Simulation summary

compound, symmetry, case, method, remark, result
(001) orthorhombic Mn2Pt6Ni surface, "Fmmm, No. 69", film thickness 5.8 Å, LDA, not the ground state, mean density of states in a window of roughly ±0.2 eV centred on EF 1.125 states/eV per atom; degree of spin polarisation around EF 33.53 %; maximum local spin moment 3.630 μB
orthorhombic Li3ClI2, "Imm2, No. 44", "neutral chlorine vacancy (V_Cl), 30 atoms per supercell", r²SCAN, -, cell spin magnetic moment 1 μB; maximum local spin moment 0.072 μB